Crystal  Symmetry  Case  Theory  Remark  Result
orthorhombic germanium monoselenide  -  interstitial molybdenum  HSE06  this charge state isn't settled  distance from the Mo atom to its nearest neighbour, Se (charge +3) 2.54 Å; distance from the Mo atom to its nearest neighbour, Ge (charge +1) 2.50 Å; distance from the Mo atom to its nearest neighbour, Ge (charge 0) 2.54 Å; distance from the Mo atom to its nearest neighbour, Ge (charge -3) 2.51 Å; distance from the Mo atom to its nearest neighbour, Ge (charge -4) 2.50 Å
monoclinic As2Se3  P21/c  interstitial Mo  DD-RSH-CAM  -  distance from the Mo atom to its nearest neighbour, Se (charge +3) 2.57 Å; distance from the Mo atom to its nearest neighbour, Se (charge +2) 2.57 Å; distance from the Mo atom to its nearest neighbour, Se (charge 0) 2.45 Å; distance from the Mo atom to its nearest neighbour, Se (charge -1) 2.43 Å; distance from the Mo atom to its nearest neighbour, Se (charge -2) 2.50 Å